Calculated properties

[revTPSS] ScInAl2N4 (I-4, #82): electron effective mass m* = 0.29 m0
[DFT-PBE] Sr3Hf2SnO9 (P4/mmm, #123), P = 7.5 GPa: electron effective mass m* = 0.43 m0
[DFT-r2SCAN] KNaAl2Te4 (I422, #97): electron effective mass m* = 0.34 m0
[WC] GaNbC2 (P6_3mc, #186), (11-20) in-plane biaxial strain of +3% (remark: doubtful: the gap is so narrow that the bands may be inverted): electron effective mass m* = 0.32 m0